Simulation summary

Compound, System, Theory, Remark, Result
reaction Al(CH3)(Cp)* → Al(Cp)* + CH3* on Al/Ni-terminated NiAl(110), -, r2SCAN+rVV10//rev-vdW-DF2, this method puts whole depositions too far uphill, reaction energy with each species adsorbed separately -0.36 eV
ring-to-chain isomerization of adsorbed C6 on Mo(110), "chain-C6: a chain of bare carbon atoms, ring-C6: a ring of bare carbon atoms", r2SCAN+rVV10//rev-vdW-DF2, not checked against measurements, reaction energy with each species adsorbed separately -1.27 eV
a-Al2O3 with a surface OH coverage of 7.2 per nm², "reaction O-H* + Mo(NMe2)4 → O-Mo(NMe2)3* + HNMe2 (Mo(NMe2)4 = tetrakis(dimethylamido)molybdenum) at a full inhibitor layer of (dimethylamino)trimethylsilane (bound by SiMe3(NMe2) + H* → SiC3H9* + C2H7N; 2.7 per nm²), less one molecule per cell,, 1.11 nm² cell", optB88-vdW//r2SCAN+rVV10, not checked against measurements; one patch of a glass that a learned potential made; the slab has a lower form, energy change of reaction from isolated reactants to adsorbed products -0.98 eV; E(separated products) − E(separated reactants) -0.72 eV
surface decomposition of RuH(PF3)3* to Ru(PF3)3* + H* on the Al termination of RuAl(100), -, RPBE//rev-vdW-DF2, this method puts whole depositions too far uphill, reaction energy with each species adsorbed separately -0.57 eV
P-doped amorphous SiO2 (PSG) with eight Si atoms for every P atom (simulation cell Si32P4O74), "reaction P=O + NH3 → P(NH2)-OH of one molecule with one P=O bond, at one 1.45 Å bond picked as typical, with the attacked P bonded to 4 O, and the double bond's O to 1 P", rev-vdW-DF2 on r2SCAN+rVV10 geometries, the same calculation in r2SCAN+rVV10 missed its lab check on reaction energies; the glass is a bond-switching model; other bonds change too, "reaction energy ΔE referenced to the isolated molecule and the bare glass, negative if favorable 0.47 eV"
CH3CHCH* → CH3CCH* + H* on Co/Si-terminated CoSi(100), -, r2SCAN+rVV10//rev-vdW-DF2, not checked against measurements; the slab's lower magnetic state isn't used, reaction energy with each species adsorbed separately 0.83 eV
the reaction cyclo[CH(SiCl2)CHCHCHCH]* → (Cp)* + SiCl2* on Si-terminated PtSi(011) (axes b < a < c), -, r2SCAN+rVV10//rev-vdW-DF2, not checked against measurements, reaction energy with each species adsorbed separately 0.72 eV
surface decomposition of C2H4* to CH2CH* + H* on the Si termination of Mo3Si(110), -, rev-vdW-DF2, not checked against measurements, reaction energy with each species adsorbed separately 0.15 eV
surface reaction H2O* + I* ⟶ HI* + OH* on the Ir(111) slab, -, rev-vdW-DF2, not checked against measurements, reaction energy with each species adsorbed separately 2.02 eV
a-Si3N4 with 4.3 NH2/nm² and 4.3 NH/nm², "reaction [CH3O3S]* + MoO2Cl2 → Cl* + [CH3O3S]MoO2Cl at a full inhibitor layer of methanesulfonic acid (bound by MeSO3H + NH2* → CH3SO3* + NH3; 3.4 per nm²), 1.16 nm² cell", optB88-vdW//r2SCAN+rVV10, not checked against measurements; its edge-sharing tetrahedra may be unusually reactive; one patch of a glass that a learned potential made; the slab has a lower form, energy change of reaction from isolated reactants to adsorbed products -0.13 eV; E(separated products) − E(separated reactants) 0.89 eV
"Si(110), with one H on each top Si atom", "etch step H(g) → H (on the site's own Si), with the surface's Si-Si (the named bond) parted (the first reaction of H• near the Si-Si back bond of (*Si)(*SiH)SiH2; once the site has reacted with 1 H2), 1.25 nm² cell", HSE06-D3(BJ)//r2SCAN+rVV10, not checked against measurements, energy of the product state with respect to the non-interacting reactants -1.37 eV
the reaction BO* → B* + O* on Si-terminated CoSi2(111), -, optB88-vdW//rev-vdW-DF2, not checked against measurements, reaction energy with each species adsorbed separately 1.66 eV
"H-covered Si0.5Ge0.5(001)-2×1, strained to the lattice of Si (−2.0%)", "reaction BH3(g) + H* → BH2* + H2(g) (exchange with a surface group; the two bonds swap partners) at a surface Si atom, 2.36 nm² cell", RPBE//r2SCAN+rVV10, not checked against measurements; one random arrangement of the alloy; other bonds change too, "E(separated products) − E(separated reactants) 0.08 eV; E_rxn with the gaseous product still adsorbed, relative to the separated reactants 0.18 eV; desorption energy E_des (gaseous product) -0.10 eV"
surface decomposition of SiF2* to SiF* + F* on the Si termination of NbSi2(10-12), -, optB88-vdW//rev-vdW-DF2, not checked against measurements, reaction energy with each species adsorbed separately -0.16 eV
amorphous SiO2 with 4.1 OH per nm², "reaction O-H* + HfCp(NMe2)3 → O-Hf(C5H5)(NMe2)2* + HNMe2 (HfCp(NMe2)3 = (cyclopentadienyl)tris(dimethylamido)hafnium) at a full inhibitor layer of pivalic acid (bound by tBuCOOH + OH* → C5H9O2* + H2O; 2.8 per nm²), less one molecule per cell,, 1.45 nm² cell", HSE06-D3(BJ)//r2SCAN+rVV10, not checked against measurements; one patch of a glass that a learned potential made; the slab has a lower form, energy change of reaction from isolated reactants to adsorbed products -0.34 eV
amorphous SiO2 with one OH group to six Si (modelled as Si36O75H6), "reaction Si-O + HCl → Si-Cl + H-O of one molecule with one Si-O bond, at one 1.64 Å bond picked for a low transition state, with the attacked Si bonded to 4 O, and the leaving O to 2 Si at an angle of 125° to the bond", PBE0-D3(BJ) on r2SCAN+rVV10 geometries, the same calculation in r2SCAN+rVV10 missed its lab check on reaction energies; the glass is a bond-switching model, "reaction energy ΔE referenced to the isolated molecule and the bare glass, negative if favorable 0.16 eV"
decomposition of adsorbed CH2CCHCCH to adsorbed CH2CCHC and adsorbed CH on Al-terminated θ-CuAl2(001), -, RPBE//rev-vdW-DF2, not checked against measurements; the surface itself rearranges, reaction energy with each species adsorbed separately -0.27 eV
reaction Al(N(CH3)2)2* → Al(N(CH3)2)* + N(CH3)2* on Al-terminated Al3Ti(110), -, optB88-vdW//rev-vdW-DF2, this method puts whole depositions too far uphill, reaction energy with each species adsorbed separately 0.63 eV
bare Ru(0001) surface, "reaction [C2H2N3]H* + Ru(EtCp)2 → [C2H2N3]Ru(EtCp)* + EtCpH (Ru(EtCp)2 = bis(ethylcyclopentadienyl)ruthenium) at a full inhibitor layer of 1,2,4-triazole (bound by triazole → C2H3N3*; 3.8 per nm²), less one molecule per cell,, 1.57 nm² cell", r2SCAN+rVV10, not checked against measurements; the separated products may be too high, E(separated products) − E(separated reactants) 0.38 eV
Al(CH3)2Cl* dissociation to Al(CH3)2* + Cl* at the (111) surface of copper, -, RPBE//rev-vdW-DF2, this method puts whole depositions too far uphill, reaction energy with each species adsorbed separately 0.23 eV
reaction Co(Me-amd)* + H* → Co* + HMe-amd* on Co(0001), "HMe-amd: N,N'-dimethylacetamidine, Me-amd: N,N'-dimethylacetamidinate", rev-vdW-DF2, this method puts whole depositions too far uphill, reaction energy with each species adsorbed separately 0.42 eV
the reaction Al(CH3)3Cl* + Rh(PF3)2* → Rh(CH3)(PF3)2* + Al(CH3)2Cl* on Rh(211), -, rev-vdW-DF2, this method puts whole depositions too far uphill; a pose with a barely broken bond is lower, reaction energy with each species adsorbed separately -0.95 eV
reaction Ti(N(CH3)2)(NH3)* → Ti(HN(CH3)2)(NH2)* on N/Ti-terminated TiN(100), -, rev-vdW-DF2, this method puts whole depositions too far uphill, reaction energy with each species adsorbed separately -0.07 eV
CH3N(CH2)CH2* dissociation to CH3N(CH)CH2* + H* at the (111) surface of nickel, -, r2SCAN+rVV10//rev-vdW-DF2, not checked against measurements, reaction energy with each species adsorbed separately -0.10 eV